{"formula": "C12H12F6N4Si", "sg": "P-1", "xc": "HSE06", "computed energy band gap [eV]": 4.45}
{"formula": "AlPtTa", "sg": "F-43m", "xc": "r2SCAN", "bulk modulus B [GPa]": 190}
{"formula": "GaPdMg2", "sg": "P21/m", "xc": "r2SCAN", "Pd 4d orbital occupancy per atom": 9.5, "occupied Pd 4d band centre relative to E_F [eV]": -3.51, "Ga 4s orbital occupancy per atom": 1.5, "occupied Ga 4s band centre relative to E_F [eV]": -6.46, "Ga 4p orbital occupancy per atom": 3.1, "occupied Ga 4p band centre relative to E_F [eV]": -2.86}
{"formula": "HgEuCsTe3", "sg": "Cmcm", "xc": "r2SCAN+rVV10", "mean atoms-in-molecules (AIM) basin volume for Cs [Å^3]": 39.0, "mean atoms-in-molecules (AIM) basin volume for Eu [Å^3]": 20.3, "mean atoms-in-molecules (AIM) basin volume for Hg [Å^3]": 27.3, "mean atoms-in-molecules (AIM) basin volume for Te [Å^3]": 46.6}
{"formula": "C6H14O2S2", "sg": "P-1", "xc": "r2SCAN+rVV10", "energy separation ΔE to the next valence band [eV]": 0.52}
{"formula": "PdRhFe2", "sg": "P4/mmm", "xc": "r2SCAN", "resistivity–mean free path product along the worst axis [×10⁻¹⁶ Ω m²]": 14.0, "spin polarization of the current [%]": 61}
{"formula": "CaSr3H4Br4", "sg": "P4mm", "xc": "r2SCAN+rVV10", "electron DOS effective mass [mₑ]": 0.56, "electron effective density of states (Nc) at 300 K [cm^-3]": 1.1e+19, "energy offset of the second conduction band from the first [eV]": 0.20, "m_h [mₑ]": 0.95, "density of states effective mass of holes [mₑ]": 1.1, "valence band effective density of states N_v at 300 K [cm^-3]": 3e+19}
{"formula": "Pu2ThO6", "sg": "P-3m1", "xc": "r2SCAN", "electron effective mass m* [mₑ]": 5.50}